Computed values

SevenNet-0 (machine-learned potential) run on LaYFe₂C₄ (lanthanum yttrium iron carbide) (space group P1, triclinic), m/n superlattice, m = 1, n = 1 finished: formation enthalpy = -0.32 eV per atom
MACE-MPA-0 (machine-learned potential) run on Nb₄Co₆SiGe (space group P3̄m1, trigonal), m/n superlattice, m = 1, n = 1 finished: formation enthalpy = -0.39 eV per atom
r²SCAN run on MgPd3Cu2 (space group P-3m1) finished: formation enthalpy = -0.39 eV per atom
PBEsol run on VPdIr2Pt2 (space group C2/m), 1 + 1 superlattice finished: formation enthalpy = -0.16 eV per atom
r²SCAN run on K₂Rh₂SeS₃ (space group Cm, monoclinic) finished: formation enthalpy = -0.93 eV per atom
SOGGA run on Zr-Co-Rh compound Zr₄CoRh (space group P4/nmm, tetragonal), m/n superlattice, m = 2, n = 2 (remark: doubtful: it includes the strain energy of another functional's geometry) finished: formation enthalpy = -0.34 eV per atom
RPA@r²SCAN run on YGaSi₂ (yttrium gallium silicide) (space group P4/mmm, tetragonal) finished: formation enthalpy = -0.27 eV per atom
PBEsol run on lanthanum orthoniobate (space group Cmc2₁, orthorhombic) finished: formation enthalpy = -3.24 eV per atom